Relaxed structures from a DFT study of the gas-phase ligand exchange VCl4 + Al(C2H5)3 → V(C2H5)Cl3 + Al(C2H5)2Cl

They can include metastable forms and fragments. Learned potentials proposed many of the starting structures.

A free molecule (2 C, 3 Cl, 5 H and 1 V atoms, doublet), relaxed in ωB97X-D3(BJ):
11
pbc="F F F"
V 0.779 0.787 0.597
C -0.241 0.131 -0.944
H -0.986 0.871 -1.265
H 0.43 -0.15 -1.767
C -0.766 -1.013 -0.097
H -0.381 -0.999 0.956
H -0.446 -1.993 -0.477
H -1.857 -0.974 0.024
Cl 1.644 2.477 -0.396
Cl 2.337 -0.597 1.176
Cl -0.514 1.459 2.194

The products' complex (1 Al, 6 C, 4 Cl, 15 H and 1 V atoms, doublet), relaxed in ωB97X-D3(BJ):
27
pbc="F F F"
V 1.371 1.53 0.345
Cl 3.538 1.622 0.109
Cl 1.111 2.688 2.127
Cl -1.041 0.99 0.264
Cl 1.545 -0.88 0.291
Al -0.702 -1.237 0.515
C -1.317 -2.145 -1.097
H -2.421 -2.214 -1.064
H -0.964 -3.193 -1.059
C -0.873 -1.49 -2.412
H 0.227 -1.434 -2.484
H -1.224 -2.04 -3.302
H -1.256 -0.46 -2.497
C -1.046 -1.713 2.371
H -2.14 -1.756 2.526
H -0.691 -2.747 2.539
C -0.406 -0.762 3.394
H 0.69 -0.724 3.281
H -0.613 -1.061 4.435
H -0.773 0.27 3.272
C 0.92 2.968 -0.948
H -0.084 3.382 -0.811
H 1.705 3.73 -0.905
C 1.073 1.923 -2.02
H 1.286 0.892 -1.606
H 0.151 1.758 -2.591
H 1.935 2.105 -2.674

The reactants' complex (1 Al, 6 C, 4 Cl, 15 H and 1 V atoms, doublet), relaxed in ωB97X-D3(BJ):
27
pbc="F F F"
V -1.954 2.425 -0.73
Cl -3.398 0.898 -0.624
Cl -1.362 2.998 -2.667
Cl -2.814 4.097 0.238
Cl -0.187 1.914 0.4
Al 0.206 -0.639 -0.172
C -0.086 -0.455 -2.113
H -0.171 -1.481 -2.522
H -1.069 -0.003 -2.343
C 1.036 0.299 -2.842
H 0.856 0.4 -3.927
H 2.004 -0.213 -2.718
H 1.172 1.318 -2.441
C -1.174 -1.463 0.967
H -0.771 -2.466 1.216
H -2.087 -1.665 0.378
C -1.546 -0.744 2.273
H -2.044 0.221 2.08
H -0.656 -0.522 2.886
H -2.233 -1.335 2.903
C 2.063 -0.571 0.472
H 2.568 -1.487 0.105
H 2.597 0.259 -0.029
C 2.234 -0.468 1.995
H 3.292 -0.463 2.31
H 1.777 0.454 2.395
H 1.746 -1.31 2.514
